Simulation summary

Calculations on LaAgAl2 (Cmcm) with r²SCAN yield a formation energy of -0.43 eV/atom.
Calculations on CaIn2Bi3 (C2/c) with r2SCAN+rVV10 yield a nearest neighbours (Ca–Bi) of 3.20 Å and a nearest neighbours (In–Bi) of 3.20 Å.